First-principles data

Calculations on the reaction Ir(C2H4)2(acac)* → Ir(C2H4)2* + acac* on Ir(211) precovered with 7.7 CO per nm² (1.82 nm² cell, acac: acetylacetonate) with rev-vdW-DF2 (remark: the barrier may be too high, as the path starts above the reactants' lowest state; DFT didn't follow the whole path) yield a TS Ir···O distance (bond cleavage) of 2.19 Å, a magnitude of the imaginary frequency at the transition state in the rigid-slab approximation of 77 cm^-1, a net Bader charge of the adsorbate at the transition state of 0.35 e and a zero-point energy contribution to the forward activation barrier of -0.02 eV.